DFT results

| Compound | Symmetry | System | Theory | Remark | Result |
|---|---|---|---|---|---|
| amorphous In2O3 | - | In atom (bonded to 5 O; to 6 O without the defect; 2.87 Å from the defect) at an O vacancy holding two H (charge 0; as two H on metals; the missing O was bonded to 4 In; nearest metals In at 2.1 Å, In at 2.2 Å, In at 2.4 Å, In at 2.9 Å and In at 3.9 Å) | LAK on r2SCAN geometries | such values missed their lab check, which had only other elements; a learned potential made the glass; the sign means little, as η is near 1 | C_Q(¹¹⁵In) 244 MHz |
| the gas-phase ligand exchange NbBr5 + SiH(CH3)3 → NbHBr4 + SiBr(CH3)3 | - | - | r2SCAN-D4//ωB97X-D3(BJ) | not checked against measurements | Δ‡H at 298 K (singlet PES, referenced to separated reactants) 43.1 kJ/mol |
| vanadium aluminium carbide (V2AlC) | P6_3/mmc, no. 194 | Na(Al) center | PBEsol on r2SCAN geometries | not checked against measurements | dissolution energy of Na with elemental bulk Na and Al as reference states 3.10 eV |
| polar orthorhombic (Pca21) HfO2 with Gd on 6.25% of the cation sites and compensating vacancies on 1.56% of the O sites | - | (111) film at -1% biaxial strain, one quasi-random Hf30Gd2O63 cell, uniform polarization reversal through the tetragonal structure | HSE06 on r2SCAN+rVV10 geometries | not checked against measurements | ferroelectric switching energy barrier 63.4 meV per formula unit |
| β-Ga2O3 | C2/m | Hg on Ga's site, charge +1, spin 1, on the Ga site with 6 O at a mean 2.00 Å, about Cs symmetry, nucleus: Hg with 6 O at 2.09 to 2.20 Å, part of the defect and with the most spin | DFT-HSE06 | the isotropic part lacks core polarization | A_iso(¹⁹⁹Hg) -1707 MHz; anisotropic ¹⁹⁹Hg hyperfine constant b (A∥ = a + 2b) -17.9 MHz |
| surface reaction BH3* → BH2* + H* over Mo(110) in the presence of 2.3 adsorbed acac groups per nm² | - | 1.75 nm² cell, acac: acetylacetonate | RPBE//rev-vdW-DF2 | the layer has a lower arrangement that the search missed; the barrier may be too high, as the path starts above the reactants' lowest state; any barrier to entering the layer is left out | E_a,app (from the gas-phase reactant) -1.75 eV |
| GaMe3 adsorbed on bare GaSb(110) | - | coverage 0.63 per nm², intact | r2SCAN+rVV10 | at best metastable, as a reacted form is lower in r2SCAN+rVV10 | q_ads (Bader, net) -0.11 e; adsorption-induced vacuum level shift -0.04 eV |
| porous organosilicate glass (SiCOH) with two methyl groups to three Si (modelled as Si27C18O45H54) | - | reaction Si-CH3 + H2S → Si-SH + CH4 of one molecule with one Si-CH3 bond, at one 1.84 Å bond picked as typical, with the attacked Si bonded to O at 1.62, O at 1.62, O at 1.64 and C at 1.84 Å, and the leaving C to H at 1.09, H at 1.09, H at 1.10 and Si at 1.84 Å at angles of 111°, 111° and 111° to the bond, in the product | r2SCAN+rVV10 | the glass is a bond-switching model | Si–S distance (attacked atom to the molecule's S) 2.12 Å |
| C2H5-precovered Ru(0001) (4.9 C2H5 per nm²) with adsorbed CH2CH2I | - | 1.02 nm² cell | optB88-vdW//rev-vdW-DF2 | the same calculation in rev-vdW-DF2 missed its lab check on clean surfaces; an adsorbed state may be short-lived; the layer has a lower arrangement that the search missed; the search may have missed a lower arrangement of the layer | ΔE_f (vs. CH4(g), HI(g), H2(g)) 1.30 eV |
| HfO2/SiO2 on strained Si0.75Ge0.25(001) lattice-matched in plane to Si | - | O atom (bonded to 2 Si at 1.63 to 1.65 Å with an angle of 137°; 2.5 Å from the defect's centre; at the Si0.75Ge0.25/SiO2 interface at the channel's lower face) at interstitial H (charge -1; 1.3 Å into the amorphous SiO2 from the Si0.75Ge0.25/SiO2 interface at the channel's lower face) in a stack | r2SCAN ΔSCF on HSE06 geometries | atoms' shifts narrowly missed their lab check; one small model of the interface; the alloy is an ordered stand-in | O 1s XPS chemical shift from the mean line inside the amorphous SiO2 on the top face of the channel in the defect-free stack -1.61 eV |
| Ca-substituted ZnO in the layered hexagonal phase, kept flat, with Ca at 41.7% cation-site occupancy | - | stress-free, one quasi-random Zn28Ca20O48 cell | DFT-PBEsol | the same calculation in HSE06 missed its lab check | computed electronic band gap (counting any defect levels) 1.69 eV |
| ordered Ga0.75Al0.25P | P-43m, no. 215 | C(P) center, an ordered alloy | DD-RSH-CAM + a hydrogenic model with r2SCAN's band mass | this method missed its lab check | acceptor ionization energy (0/-) 0.08 eV; acceptor level (0/-) below E_c 2.30 eV |
| the first intermediate in the aqueous cleavage of the Si-N bond of Si(NH2)2(OH)-NHSiH3 (a cluster model of silicon nitride) by water | - | 2 further explicit waters, in pure water, associative path; at this point: adduct | ωB97M-V/SMD//B3LYP-D4 | - | Si-N WBO (bond to leaving group) 0.75; IAO partial charge of the central Si 1.77 e; charge of the departing N atom in the intrinsic atomic orbital basis -1.18 e |
| gas-phase DEA channel Fe(C6H6)(C4H6) + e⁻ → Fe(C4H6)⁻ + C6H6 | - | ligand: butadiene | PBE0-D3(BJ)//ωB97X-D3(BJ) | not checked against measurements; the double hybrid and the other functionals disagree; a ground state's spin is unsure | E_th (thermochemical, 0 K) 0.93 eV |
| polar orthorhombic (Pca21) ZrO2 with Y on 12.5% of the cation sites and compensating vacancies on 3.12% of the O sites | - | (001) film at -2% biaxial strain, one quasi-random Zr28Y4O62 cell | r2SCAN+rVV10 | a more distorted form of the stress-free polar phase is lower | ⟨Z*⟩ of Y 4.01 e; ⟨Z*⟩ of Zr 5.30 e; ⟨Z*⟩ of O -2.65 e |
| hexagonal gallium mononitride | - | Pd(Ga) center, charge +1, spin 1, about C3v symmetry, nucleus: Pd with 4 N at 1.97 to 2.06 Å, part of the defect and with the most spin | DFT-HSE06 | transition-metal guests' couplings missed their lab check; the orbital term is left out, and may be large | ¹⁰⁵Pd axial hyperfine constant b (with A∥ = a + 2b) 21.0 MHz |
| amorphous Ga-Zn oxide (Ga:Zn = 1:1) | - | O atom (neighbours Ga at 1.86 Å (which has 4 O), Ga at 1.89 Å (4 O), Zn at 1.96 Å (4 O); 3.16 Å from the defect) at an O vacancy (charge +2; the missing O was bonded to 2 Ga and 1 Zn; nearest metals Zn at 2.7 Å, Ga at 2.7 Å, Ga at 3.1 Å, Zn at 3.7 Å and Ga at 3.8 Å), 1 eV broadening, energy scale calibrated to ZnO's measured peak | LAK with a full core hole on r2SCAN geometries | such values missed their lab check; a learned potential made the glass | photon energy at which the O K-edge absorption cross section first reaches 0.25 Mb 532.21 eV; centroid energy of the O K-edge absorption spectrum between 528 and 548 eV 538.36 eV; photon energy of the 1st of 4 absorption maxima at the oxygen K edge 533.7 eV; O K-edge photoabsorption peak location (no. 2 of 4) 535.5 eV; energy of the 3rd of 4 peaks in the O K-edge XAS spectrum 540.2 eV; 4th peak energy in O K-XANES (of 4 peaks) 542.8 eV |
| short-circuited TiN(111)/Pca2_1-Hf0.5Zr0.5O2(001)/TiN(111) heterostructure with each electrode terminated by its Ti plane | - | 8 cation planes thick, ordered alloy, at -1% biaxial strain, rock-salt TiN strained to fit the film, abrupt single-domain model, polarization counted from cubic fluorite | r2SCAN+rVV10 | not checked against measurements | internal electric field along the film normal (positive along the polarization) 0.0 MV/cm |
| β-trisilicon tetranitride | - | Os(Si) center, charge +1, spin 1/2, about Cs symmetry, nucleus: N with 2 Si at 1.73 to 1.75 Å and 1 Os at 1.88 Å, 1.88 Å from the atom with the most spin, mean of 2 alike | r2SCAN on HSE06 geometries | the sign means little, as η is near 1 | ¹⁴N quadrupole coupling constant e²qQ/h -1.52 MHz |
| pristine MgO(100) | - | one impact of a neutral 25 eV Ar atom, incident along the normal, aimed at a point 0.1 Å from the highest Mg atom, on a line that passes 0.10 Å from Mg at the top and 0.09 Å from O 2.1 Å below the top, slab at 0 K, depths below the host's highest atom, negative above it | r2SCAN molecular dynamics | one trajectory, not a mean | nearest-neighbor distance d_NN of the projectile at 61.1 fs 2.23 Å; nearest-neighbor distance d_NN of the projectile at 83.2 fs 2.24 Å; nearest-neighbor distance d_NN of the projectile at 100.2 fs 2.66 Å; nearest-neighbor distance d_NN of the projectile at 115.2 fs 3.07 Å; nearest-neighbor distance d_NN of the projectile at 130.1 fs 3.48 Å; nearest-neighbor distance d_NN of the projectile at 145.1 fs 4.01 Å |
| cadmium monosulfide (CdS) | P6_3mc, no. 186 | wurtzite structure, in tension along [10-10], other stresses relaxed | DFT-PBEsol | not checked against measurements; the crystal gives way abruptly | nominal tensile strain at the stress maximum 20.6 % |
| rutile GeO2 | P42/mnm | N on O's site next to N on O's site, charge -1, spin 1/2, about C1 symmetry, nucleus: Ge with 2 N at 1.83 to 1.91 Å and 4 O at 1.89 to 2.00 Å, 1.91 Å from the atom with the most spin | DD-PBE0 on HSE06 geometries | the isotropic part lacks core polarization | a_iso(⁷³Ge) 16.6 MHz; uniaxial part (A∥ − A_iso)/2 of the Ge-73 hyperfine tensor 0.45 MHz |
| HCOOH adsorbed on bare TiN(111), ending in Ti | - | coverage 1.08 per nm², intact | rev-vdW-DF2 | may include a change of the slab's magnetic state; at best metastable, as a reacted form is lower in r2SCAN+rVV10 | shortest bond length between an C atom of the adsorbate and an Ti atom of the surface 2.14 Å |
| rutile SnO2 | P42/mnm | F on O's site next to N on O's site, charge +1, spin 1/2, about C2v symmetry, nucleus: Sn with 4 O at 2.01 to 2.05 Å, 1 N at 2.09 Å and 1 F at 2.24 Å, 2.09 Å from the atom with the most spin, mean of 2 alike | DD-PBE0 on HSE06 geometries | the isotropic part lacks core polarization | isotropic ¹¹⁹Sn hyperfine coupling constant A_iso 425 MHz; anisotropic ¹¹⁹Sn hyperfine coupling constant b (A∥ = a + 2b) 10.0 MHz |
| reaction Ti(CH3)2Cp2(g) → TiC(s) + 7 C(s) + 4 CH4(g) | - | - | rev-vdW-DF2 | this method missed its lab check, putting depositions too far uphill | ΔE_rxn (electronic) -5.44 eV; reaction free energy at 200 °C with each gas at 1 bar -7.22 eV; reaction free energy at 300 °C with each gas at 1 bar -7.55 eV; reaction free energy at 400 °C with each gas at 1 bar -7.87 eV |
| GaF3(01-12) at its fivefold site | - | top Ga atom (originally bonded to 5 F) carrying 2 acnac (the surface has 2 F fewer; acnac = 4-iminopent-2-en-2-olate), 2.01 nm² cell | r2SCAN+rVV10 | a state may be metastable | Ga Bader charge 2.14 e; total Bader charge of the ligands -0.90 e; outward displacement of the Ga atom 0.35 Å; shortest surface bond of the Ga atom 1.87 Å; number of unbroken bonds between the Ga atom and the surface 4 |
| rhodium aluminide (RhAl) | Pm-3m, no. 221 | palladium diffusing by the vacancy mechanism, on Rh's site, paired with a vacancy of Rh | PBEsol on r2SCAN geometries | the same calculation in r2SCAN missed its lab check; an upper bound | extrinsic diffusion activation energy (fixed vacancy concentration) 3.36 eV |
| diffusion of the interstitial N along the coincidence interface of RuAl(110) with O-terminated α-quartz SiO2(0001) | - | matched at 10:6 surface cells, rotated by 0°, SiO2 strained by 1.1% and -1% | RPBE | the same calculation in r2SCAN missed its lab check; an idealized interface; not relaxed in its magnetic state; the interface was relaxed in a higher electronic state | [001] migration barrier 1.93 eV; [1-10] migration barrier 1.93 eV; excess migration barrier over bulk for the easiest direction 0.29 eV; migration barrier in the easiest direction minus the bulk's, plus the segregation energy -1.20 eV |
| scission of the Si-N bond of Si(OH)3-NHSiH3 (a Si3N4 model cluster) by HF2⁻ in aqueous solution | - | no further explicit waters, etchant at 1 mol/L, associative path | LC-ωPBE-D3(BJ)/SMD//B3LYP-D4 | this method missed its lab check; the change with temperature is unreliable; with so few waters the barrier may be far off; ωB97M-V's Si-N barriers are far below those from measured etch rates | log₁₀(k_TST/s⁻¹) per bond (80 °C, [etchant] = 1 M) 5.4 |
| Cu2O | Pn-3m | Cl on O's site next to Cl on O's site, in its lowest form at each charge | DD-r2SCAN | not checked against measurements | acceptor ionization energy (0/-) 1.11 eV; rate of change with pressure of E_T − E_V for the (0/-1) level -2 meV/GPa; d(E_C − E_T)/dp, 0/-1 level 23 meV/GPa |
| amorphous InGaZnO_x (In/Ga/Zn molar ratio 1/4/1) | - | O atom (bonded to 2 In and 1 Ga; 3.85 Å from the defect) at interstitial H (charge +1; as a hydroxyl; nearest metals Ga at 2.4 Å, Zn at 2.5 Å, Ga at 3.1 Å, Ga at 3.2 Å and Ga at 3.3 Å) | DFT-r2SCAN | such values missed their lab check; a learned potential made the glass; includes a lasting rearrangement of the glass | ¹⁷O quadrupolar coupling constant C_Q 5.14 MHz; η_Q 0.54 |
| a Si vacancy with added H near the interface of Si4O5N2 on Si(001) | - | 3.4 Å into the Si from interface 1 | DFT-HSE06 | one site in one model; this method missed its lab check | isotropic HFCC (29Si) of the atom with the largest spin population, charge state 0 -263.5 MHz |